| formula | space group | case | functional | result |
|---|---|---|---|---|
| Al1 Nb3 Ru6 Ti2 | Immm, #71 | - | DFT (r2SCAN) | V/N 15 Å3/atom |
| Sc2Se3 | Immm | on the lattice of Ag2Se3 | r²SCAN+SOC | near-Fermi-level density of states (DOS, window half-width ≈ 0.2 eV) 0.645 states/eV per atom |
| Sr3LaRuZnO8 | Amm2 | +1.6% biaxial strain in the (100) plane, other dimensions held | DFT (PBEsol) | largest on-site spin moment 1.419 μ_B; energy difference ΔE with respect to the unstrained lattice 5.718 meV atom⁻¹; mean in-plane stress σ_∥ (positive = tensile) 4.365 GPa |
| C10H8ClNO2S | P-1, #2 | - | rVV10 | V/N 11 Å3/atom |
| Ca2 Hf1 O6 Ti1 | I4/m, #87 | - | vdW-DF2 | calculated lowest direct bandgap 2.816 eV |
| Hf1 Nb2 Ni1 Si4 | Pm, #6 | - | MACE-MPA-0 (machine-learned potential) | K_0 184 GPa |
| tantalum phosphide | P-62m, #189 | - | DFT (r2SCAN) | near-Fermi-level density of states (DOS, window half-width ≈ 0.2 eV) 0.383 states/eV per atom |
| Mo3S4Se2 | Cm | - | PET-OMat-S+D3(BJ) (machine-learned potential) | V/N 18 Å3/atom |